Compound; Symmetry; Functional; Result
Pa2I8Cl; No. 12; r2SCAN+rVV10; "fully spin-polarised energy range at the top of the valence band 0.99 eV; opposite-spin conduction band edge above the CBM 0.58 eV"
In3Te; No. 74; r2SCAN+rVV10; "tellurium electric field gradient (V_zz) -5.00 ×10²¹ V/m²; electric field gradient asymmetry η at the tellurium nucleus 0.50"
Ga2CuRhLa; No. 129; DFT-r2SCAN; "La 5d orbital occupancy per atom 2.0; occupied La 5d band center relative to the Fermi level -2.57 eV; La 4f orbital occupancy per atom 0.2; occupied La 4f band center relative to the Fermi level -1.73 eV; Rh 4d orbital occupancy per atom 8.4; occupied Rh 4d band center relative to the Fermi level -2.44 eV"
Y2TiIr4P3; P-4m2; DFT-r2SCAN; "NN Ir–P separation 2.30 Å; NN Ti–Ir separation 2.48 Å; NN Y–P separation 3.00 Å"